- Mg2CuZn3 (R-3m): r2SCAN meta-GGA unscreened free-electron (Drude) plasma energy 6.51 eV, unscreened plasma energy (minimum over polarisation directions) 6.41 eV, lowest plasmon frequency 12.21 eV, plasmonic quality factor −ε1/ε2 at 633 nm 0.68, solar absorptance αs (opaque) 26 %, daylight transmission at 10 nm thickness 14 %
- tetragonal Mg₂Au₂Sn (P4/mbm, #127): r2SCAN meta-GGA unscreened free-electron (Drude) plasma energy 6.99 eV, unscreened plasma energy (minimum over polarisation directions) 6.82 eV, lowest plasmon frequency 11.12 eV, plasmonic quality factor −ε1/ε2 at 633 nm 0.93, solar absorptance αs (opaque) 19 %, daylight transmission at 10 nm thickness 17 %
- monoclinic Hf₄AgSi₄ (C2/m, #12): r2SCAN meta-GGA unscreened free-electron (Drude) plasma energy 3.20 eV, unscreened plasma energy (minimum over polarisation directions) 3.09 eV, lowest plasmon frequency 18.43 eV, solar absorptance αs (opaque) 48 %, daylight transmission at 10 nm thickness 25 %, hyperbolic bandwidth 0.00 eV
- tetragonal Hf₄MnPd (P4/mmm, #123): r2SCAN meta-GGA unscreened free-electron (Drude) plasma energy 3.79 eV, unscreened plasma energy (minimum over polarisation directions) 2.93 eV, lowest plasmon frequency 16.04 eV, plasmonic quality factor −ε1/ε2 at 633 nm 0.06, solar absorptance αs (opaque) 42 %, daylight transmission at 10 nm thickness 23 %
- LaNiGe3 (I4mm): r2SCAN meta-GGA unscreened free-electron (Drude) plasma energy 4.56 eV, unscreened plasma energy (minimum over polarisation directions) 2.60 eV, lowest plasmon frequency 15.51 eV, plasmonic quality factor −ε1/ε2 at 633 nm 0.06, solar absorptance αs (opaque) 40 %, daylight transmission at 10 nm thickness 18 %
- monoclinic Cu₃Te₄ (C2/m, #12): r2SCAN meta-GGA unscreened free-electron (Drude) plasma energy 5.89 eV, unscreened plasma energy (minimum over polarisation directions) 5.18 eV, lowest plasmon frequency 17.32 eV, plasmonic quality factor −ε1/ε2 at 633 nm 2.1, solar absorptance αs (opaque) 25 %, daylight transmission at 10 nm thickness 48 %
- SrBi (P63/mmc): r2SCAN+rVV10 unscreened free-electron (Drude) plasma energy 4.36 eV, unscreened plasma energy (minimum over polarisation directions) 1.22 eV, lowest plasmon frequency 3.31 eV, interband absorption onset energy 1.90 eV, optical transparency window width ΔE above the plasmon 0.00 eV, solar absorptance αs (opaque) 57 %
- tetragonal Pd₄Cu₃Si (I4/mmm, #139): r2SCAN meta-GGA unscreened free-electron (Drude) plasma energy 5.57 eV, unscreened plasma energy (minimum over polarisation directions) 5.06 eV, plasmonic quality factor −ε1/ε2 at 633 nm 0.50, solar absorptance αs (opaque) 36 %, daylight transmission at 10 nm thickness 29 %, hyperbolic bandwidth 0.00 eV
- Ti6GeBi2 (P-62m): r2SCAN meta-GGA unscreened free-electron (Drude) plasma energy 1.49 eV, unscreened plasma energy (minimum over polarisation directions) 1.43 eV, lowest plasmon frequency 17.44 eV, plasmonic quality factor −ε1/ε2 at 633 nm 0.11, solar absorptance αs (opaque) 45 %, daylight transmission at 10 nm thickness 32 %
- LaAl3Si2 (P6/mmm): r2SCAN meta-GGA unscreened free-electron (Drude) plasma energy 6.11 eV, unscreened plasma energy (minimum over polarisation directions) 5.15 eV, lowest plasmon frequency 14.37 eV, plasmonic quality factor −ε1/ε2 at 633 nm 0.25, solar absorptance αs (opaque) 31 %, daylight transmission at 10 nm thickness 15 %
- orthorhombic Ca₂Zn₅Ge₃ (Ibam, #72): r2SCAN meta-GGA unscreened free-electron (Drude) plasma energy 3.39 eV, unscreened plasma energy (minimum over polarisation directions) 1.90 eV, lowest plasmon frequency 13.78 eV, solar absorptance αs (opaque) 44 %, daylight transmission at 10 nm thickness 18 %, hyperbolic bandwidth 0.00 eV
- tetragonal BaYPt₂ (P4/mmm, #123): r2SCAN meta-GGA unscreened free-electron (Drude) plasma energy 4.75 eV, unscreened plasma energy (minimum over polarisation directions) 3.84 eV, lowest plasmon frequency 10.41 eV, solar absorptance αs (opaque) 47 %, daylight transmission at 10 nm thickness 24 %, hyperbolic bandwidth 0.00 eV
- tetragonal Sr₂Pt₄GaSn₃ (P4̄m2, #115): r2SCAN meta-GGA unscreened free-electron (Drude) plasma energy 4.59 eV, unscreened plasma energy (minimum over polarisation directions) 3.14 eV, lowest plasmon frequency 12.44 eV, plasmonic quality factor −ε1/ε2 at 633 nm 0.59, solar absorptance αs (opaque) 34 %, daylight transmission at 10 nm thickness 36 %
- tetragonal VCoNi₂ (I4̄m2, #119): r2SCAN meta-GGA unscreened free-electron (Drude) plasma energy 3.94 eV, unscreened plasma energy (minimum over polarisation directions) 3.80 eV, lowest plasmon frequency 12.48 eV, solar absorptance αs (opaque) 35 %, daylight transmission at 10 nm thickness 9 %, hyperbolic bandwidth 0.00 eV
- cubic Hf₆Cu₇Zn₁₆ (Fm3̄m, #225): r2SCAN meta-GGA unscreened free-electron (Drude) plasma energy 2.55 eV, lowest plasmon frequency 14.66 eV, plasmonic quality factor −ε1/ε2 at 633 nm 0.22, solar absorptance αs (opaque) 37 %, daylight transmission at 10 nm thickness 23 %, average interband contribution to Im(ε) in the 800–2500 nm range 51
- cubic Co₂GeS₄ (Fd3̄m, #227): r2SCAN meta-GGA unscreened free-electron (Drude) plasma energy 2.79 eV, lowest plasmon frequency 21.23 eV, solar absorptance αs (opaque) 59 %, daylight transmission at 10 nm thickness 42 %, average interband contribution to Im(ε) in the 800–2500 nm range 15
- orthorhombic NbVP (Pnma, #62): r2SCAN meta-GGA unscreened free-electron (Drude) plasma energy 4.16 eV, unscreened plasma energy (minimum over polarisation directions) 3.87 eV, lowest plasmon frequency 22.11 eV, plasmonic quality factor −ε1/ε2 at 633 nm 0.06, solar absorptance αs (opaque) 39 %, daylight transmission at 10 nm thickness 20 %
- rhombohedral CaPd₄ZnGa₂ (R3̄m, #166): r2SCAN meta-GGA unscreened free-electron (Drude) plasma energy 5.71 eV, unscreened plasma energy (minimum over polarisation directions) 4.54 eV, lowest plasmon frequency 12.29 eV, plasmonic quality factor −ε1/ε2 at 633 nm 0.67, solar absorptance αs (opaque) 31 %, daylight transmission at 10 nm thickness 40 %
- PaHg (P-6m2): r2SCAN meta-GGA unscreened free-electron (Drude) plasma energy 5.67 eV, unscreened plasma energy (minimum over polarisation directions) 4.27 eV, lowest plasmon frequency 13.62 eV, plasmonic quality factor −ε1/ε2 at 633 nm 0.42, solar absorptance αs (opaque) 31 %, daylight transmission at 10 nm thickness 20 %
- tetragonal NbV₂Sn (P4/mmm, #123): r2SCAN meta-GGA unscreened free-electron (Drude) plasma energy 3.24 eV, unscreened plasma energy (minimum over polarisation directions) 3.15 eV, lowest plasmon frequency 18.44 eV, solar absorptance αs (opaque) 44 %, daylight transmission at 10 nm thickness 16 %, hyperbolic bandwidth 0.00 eV
- monoclinic Ta₂MoSe₆ (C2/m, #12): r2SCAN+rVV10 unscreened free-electron (Drude) plasma energy 1.68 eV, unscreened plasma energy (minimum over polarisation directions) 0.89 eV, lowest plasmon frequency 21.01 eV, solar absorptance αs (opaque) 63 %, daylight transmission at 10 nm thickness 36 %, hyperbolic bandwidth 0.01 eV
- CaNiAl2 (Cmcm): r2SCAN meta-GGA unscreened free-electron (Drude) plasma energy 4.66 eV, unscreened plasma energy (minimum over polarisation directions) 3.76 eV, lowest plasmon frequency 13.70 eV, plasmonic quality factor −ε1/ε2 at 633 nm 0.14, solar absorptance αs (opaque) 41 %, daylight transmission at 10 nm thickness 35 %
- cubic NbNiCuAl (F4̄3m, #216): r2SCAN meta-GGA unscreened free-electron (Drude) plasma energy 4.42 eV, lowest plasmon frequency 16.03 eV, solar absorptance αs (opaque) 47 %, daylight transmission at 10 nm thickness 23 %, average interband contribution to Im(ε) in the 800–2500 nm range 22
- FePd4Cu (Cmmm): r2SCAN meta-GGA unscreened free-electron (Drude) plasma energy 5.65 eV, unscreened plasma energy (minimum over polarisation directions) 5.16 eV, plasmonic quality factor −ε1/ε2 at 633 nm 0.59, solar absorptance αs (opaque) 31 %, daylight transmission at 10 nm thickness 20 %, hyperbolic bandwidth 0.00 eV